Computed values

When Sr2Hg4CdIn [R-3m] is calculated with DFT-PBEsol, the ΔHf is -0.45 eV/atom.
We ran PBE+U on Ni2CrO5 [Cmcm] and found that its ΔHf is -1.29 eV/atom.
We ran DFT-PBE on PrRh3C2 [P6/mmm] and found that its ΔHf is -0.07 eV/atom.
When Au5Cu [R32] is calculated with DFT-PBE, the ΔHf is 0.00 eV/atom.